{"compound": "interstitial H near the interface of amorphous Al2O3 on ZnO(11-20)", "system": "0.8 Å into ZnO from interface 1, bonded to 1 O in charge state +1 and to 2 Zn in charge state -1", "method": "r²SCAN", "remark": "one site in one model; shallow levels aren't counted; its depth differs with its charge", "stable charge across the gap of ZnO [e]": 1}